Computed values

compound; symmetry; system; theory; remark; substitution energy [eV]
CaIrNiP2; I-4m2; As substituting for P, 1 in 10; PET-OMAD-S (machine-learned potential); -; 0.7
Ti2Pt; I4/mmm; Ag substituting for Pt, 1 in 9; PBEsol; -; 2.1
Ga4NPAs2; No. 25; Sb replacing P, 1 out of 4; r²SCAN; -; 0.9
RbK2P; No. 225; As replacing P, 1 out of 8; HSE06; -; -0.6
MgSc3S; Pm-3m; Mn substituting for Mg, 1 in 8; HSE06; doubtful; 0.3
Pb2SnSe2Te; No. 164; Bi replacing Te, 1 out of 4; r2SCAN+rVV10; doubtful; 1.5
Pb7STe6; No. 2; In replacing Pb (site 4 of 4), 1 out of 14; rMS-RPBEl; doubtful: it includes the strain energy of another functional's geometry; 0.6
Ca2Ga2O5; No. 46; Hf replacing Ga (4-fold site), 1 out of 8; PBEsol; -; -1.5